{"compound": "H-passivated GaP(001) with a 2×2 reconstruction", "system": "reaction Mg(C5H5)2(g) + H* → MgC5H5* + C5H6(g) (exchange with a surface group; the molecule's C atom bonds to the surface group's H atom, and the rest of the molecule stays on the surface) at a surface P atom, 1 H atom per dimer, A_cell = 1.18 nm²", "method": "ωB97M-V//r2SCAN+rVV10", "remark": "not checked against measurements", "adsorption energy before reaction (negative if bound) [eV]": -0.86, "reaction energy (from the separated reactants to the separated products) [eV]": 0.13, "reaction energy (from the separated reactants to the adsorbed products, before desorption) [eV]": -0.32, "desorption energy of the gaseous product [eV]": 0.45}
{"compound": "amorphous Si3N4 with 4.3 NH2 and 4.3 NH per nm²", "system": "etch step (*N)2(*NH)SiF + HF(g) → (*N)2SiF2 + *NH2 (HF breaking the Si-N back bond (to *NH), with a neighbouring group of the surface as the proton's relay), at the Si that starts bonded to F at 1.61, N at 1.70, N at 1.78 and N at 1.82 Å, whose 1.70 Å bond breaks, 1.16 nm² cell", "method": "HSE06-D3(BJ)//r2SCAN+rVV10", "remark": "not checked against measurements; one patch of a glass that a learned potential made; one site of one small amorphous model; the surface is metastable, as it has a lower form", "adsorption energy before reaction (negative if bound) [eV]": -0.65}